Computed values

PBEsol on rescaled r2SCAN geometries predicts that interstitial carbon paired with off-centre substitutional fluorine on the molybdenum site in Mo (Im-3m) (supercell of 108 sites, d(C–F) = 2.51 Å, no host neighbors in common, CN(C–Mo) = 5, CN(F–Mo) = 5) (remark: not checked against measurements; may include binding to the vacancy beside F; the interaction reaches far, so further shells and periodic images may matter) has a binding energy Eb (positive values indicate an attractive interaction) of 1.536 eV.